r²SCAN+D3(BJ) predicts that the Al_Pt defect in SnPtS3Se (space group Cm, monoclinic) (1 in 6) has a unit cell dimension a of 13.24 Å, a unit-cell edge length b of 3.585 Å, a lattice parameter c of 6.289 Å, an average nearest-neighbor distance at the 6-coordinate dopant site of 2.479 Å and an atomic volume change ΔΩ/Ω_0 of 0.341 %.
r²SCAN gives Sn3Ge8Si3 (space group Cm, monoclinic) a unit cell dimension a of 13.61 Å, a unit-cell edge length b of 4.103 Å and a lattice parameter c of 12.36 Å.
r²SCAN predicts that the Si_Ge defect in SrCuPtGe2 (space group I-4m2, tetragonal) (1 in 10) has a unit cell dimension a of 4.318 Å, a lattice parameter c of 10.28 Å, an average nearest-neighbor distance at the 5-coordinate dopant site of 2.410 Å and an atomic volume change ΔΩ/Ω_0 of -0.602 %.
HSE06 gives CaZn2O3 (space group Immm) a unit cell dimension a of 3.174 Å, a unit-cell edge length b of 4.260 Å, a lattice parameter c of 10.34 Å, a D_calc of 5.197 g cm⁻³, a mean nearest-neighbour distance of 2.071 Å and a mean nearest-neighbour (NN) distance of calcium for a coordination number of 8 of 2.580 Å.
r²SCAN gives As substituting for S in Be2SSe (space group P-4m2) (12.5% As) a unit cell dimension a of 3.563 Å, a lattice parameter c of 5.021 Å, an average nearest-neighbor distance at the 4-coordinate dopant site of 2.216 Å and an atomic volume change ΔΩ/Ω_0 of 1.036 %.
r²SCAN predicts that AgCu5P (space group P4/mmm) has a unit cell dimension a of 3.857 Å and a lattice parameter c of 6.205 Å.
r²SCAN predicts that the C_N defect in Sc2AlN (space group P63/mmc, hexagonal) (12.5% C) has a unit cell dimension a of 3.217 Å, a lattice parameter c of 14.54 Å, an average nearest-neighbor distance at the 6-coordinate dopant site of 2.243 Å and an atomic volume change ΔΩ/Ω_0 of 1.021 %.
r²SCAN predicts that the Si_Sb defect (site 2 of 7) in InAl6Sb7 (space group R3m, rhombohedral) (3.57% Si) has a unit cell dimension a of 4.386 Å, a lattice parameter c of 75.56 Å, an average nearest-neighbor distance at the 4-coordinate dopant site of 2.480 Å and an atomic volume change ΔΩ/Ω_0 of -0.896 %.
r²SCAN predicts that the Fe_Pd defect in TiPdGe (space group P-62m, hexagonal) (1 in 9) has a unit cell dimension a of 6.575 Å, a lattice parameter c of 3.700 Å, an average nearest-neighbor distance at the 4-coordinate dopant site of 2.440 Å and an atomic volume change ΔΩ/Ω_0 of -0.902 %.
PBEsol predicts that the Cd_Mn defect (next to 4 Nb and 4 Ti) in Ti3NbMn4 (space group Pmmm, orthorhombic) (6.25% Cd) has a unit cell dimension a of 2.986 Å, a unit-cell edge length b of 4.274 Å, a lattice parameter c of 8.350 Å, an average nearest-neighbor distance at the 8-coordinate dopant site of 2.722 Å and an atomic volume change ΔΩ/Ω_0 of 2.487 %.
HSE06 predicts that the Ca_Rb defect in RbBaBr3 (space group Pmmn, orthorhombic) (1 in 6) has a unit cell dimension a of 4.988 Å, a unit-cell edge length b of 7.983 Å, a lattice parameter c of 10.10 Å, an average nearest-neighbor distance at the 2-coordinate dopant site of 2.877 Å and an atomic volume change ΔΩ/Ω_0 of -2.594 %.
r²SCAN predicts that Zr4C2O (space group P-1, triclinic) has a unit cell dimension a of 3.277 Å, a unit-cell edge length b of 5.685 Å and a lattice parameter c of 6.350 Å.